Calculated properties

formula & symmetry & case & theory & remark & result \\
\hline
cubic titanium trialuminide & - & Hf$_{\mathrm{Ti}}$ defect, 1 in 8 & N12-SX & - & density of states within about 0.4 eV of the Fermi level 0.406 states/eV per atom \\
Zr$_4$FeNiAs$_2$ & Pm & - & LDA & - & density of states within about 0.4 eV of the Fermi level 0.817 states/eV per atom \\
Fe$_3$N$_2$ & Pnma & - & PBEsol & - & density of states within about 0.4 eV of the Fermi level 0.840 states/eV per atom; spin polarisation near the Fermi level -20.52 %; largest spin moment on one atom 1.901 μB \\
Y$_5$Au$_2$Sb & I4/mcm & Li$_{\mathrm{Au}}$ defect, 1 in 8 & optB88-vdW & - & density of states within about 0.4 eV of the Fermi level 0.962 states/eV per atom \\
cubic titanium(IV) carbide & - & - & MS-B86bl & - & density of states within about 0.4 eV of the Fermi level 0.143 states/eV per atom \\
VCrPd$_6$ & P4/mmm & neutral Cr$_{\mathrm{Pd}}$ defect (next to 4 Cr and 8 Pd), 32-atom cell & HSEsol & - & density of states within about 0.4 eV of the Fermi level 0.578 states/eV per atom; spin polarisation near the Fermi level 31.30 %; net spin moment of the cell 26.36 μB; largest spin moment on one atom 3.699 μB \\
LaYAuZn & F-43m & neutral La$_{\mathrm{Au}}$ defect, 32-atom cell & HSE12s & - & density of states within about 0.4 eV of the Fermi level 0.713 states/eV per atom \\
ordered W$_{0.5}$Mo$_{0.5}$Al & P4mm & neutral V$_{\mathrm{W}}$ defect, 32-atom cell & MS0 & - & density of states within about 0.4 eV of the Fermi level 0.489 states/eV per atom \\
WAl5 & P6322 & Re substituting for W, 1 in 6 & AM05 & - & density of states within about 0.4 eV of the Fermi level 0.202 states/eV per atom \\
TaNbAs2Se2 & C2/c & - & HSE06 & - & density of states within about 0.4 eV of the Fermi level 0.353 states/eV per atom \\
Ru$_3$Co$_5$Si$_8$ & R3 & Pt$_{\mathrm{Co}}$ defect (next to 7 Si), 1 in 10 & PBEsol & doubtful: the average over energy may be far from the value at the Fermi level itself, and can even change the other way & density of states within about 0.4 eV of the Fermi level 0.565 states/eV per atom \\
HfZr3N4 & P-6m2 & neutral Zr vacancy (site 1 of 2), 32-atom cell & OFR2 & - & density of states within about 0.4 eV of the Fermi level 0.270 states/eV per atom \\
Zr$_5$Ge$_4$ & P6$_3$/mcm & - & r2SCAN+SOC & - & density of states within about 0.4 eV of the Fermi level 0.484 states/eV per atom \\
Zr7TiN8 & P4/mmm & neutral N vacancy (site 3 of 4), 32-atom cell & PBEsol & - & density of states within about 0.4 eV of the Fermi level 0.357 states/eV per atom \\
Sn$_4$C$_2$AsSe & Amm2 & - & HSE12 & - & density of states within about 0.4 eV of the Fermi level 0.215 states/eV per atom \\
Ge$_2$SiC & Pm & In$_{\mathrm{Si}}$ defect (next to 3 C), 1 in 6 & r²SCAN & - & density of states within about 0.4 eV of the Fermi level 0.087 states/eV per atom \\